DFT results

r²SCAN predicts that an In atom (bonded to 4 O; to 5 O without the defect; 2.37 Å from the defect) at an O vacancy holding two H (charge +2; as one H on metal and a hydroxyl; the missing O was bonded to 2 In and 1 Ga; nearest metals Ga at 1.7 Å, In at 2.0 Å, In at 2.4 Å, Ga at 3.3 Å and Zn at 3.8 Å) in low-density non-crystalline InGaZnO<sub>4</sub> (mass density 4.75 g/cm³) (remark: such values missed their lab check, which had only other elements; a learned potential made the glass) has a quadrupole coupling C_Q of ¹¹⁵In of -418 MHz and a field-gradient asymmetry η of 0.81.